Computed values

[DFT (r2SCAN)] La2MnCuN (P4/mmm): reflectivity (450 nm) = 45 %, reflectivity (550 nm) = 46 %, reflectivity (633 nm) = 48 %, reflectivity (650 nm) = 48 %
[DFT (r2SCAN)] MgPd5In4 (P4/mmm): reflectivity (450 nm) = 39 %, reflectivity (550 nm) = 42 %, reflectivity (633 nm) = 62 %, reflectivity (650 nm) = 70 %
[DFT (r2SCAN)] Y2Rh2Cu15 (R-3m): reflectivity (450 nm) = 62 %, reflectivity (550 nm) = 64 %, reflectivity (633 nm) = 67 %, reflectivity (650 nm) = 68 %
[DFT (r2SCAN)] Mg6AlS8 (Fm-3m): reflectivity (450 nm) = 13 %, reflectivity (550 nm) = 10 %, reflectivity (633 nm) = 8 %, reflectivity (650 nm) = 7 %
[r2SCAN+rVV10] Sn2BiSb (R-3m): reflectivity (450 nm) = 89 %, reflectivity (550 nm) = 89 %, reflectivity (633 nm) = 89 %, reflectivity (650 nm) = 89 %
[DFT (r2SCAN)] MgZrZn2 (P4/mmm): reflectivity (450 nm) = 40 %, reflectivity (550 nm) = 49 %, reflectivity (633 nm) = 51 %, reflectivity (650 nm) = 52 %
[DFT (r2SCAN)] Ti4CN3 (P2/c): reflectivity (450 nm) = 26 %, reflectivity (550 nm) = 19 %, reflectivity (633 nm) = 62 %, reflectivity (650 nm) = 68 %
[DFT (r2SCAN)] Sc2PdSi (Amm2): reflectivity (450 nm) = 46 %, reflectivity (550 nm) = 53 %, reflectivity (633 nm) = 52 %, reflectivity (650 nm) = 52 %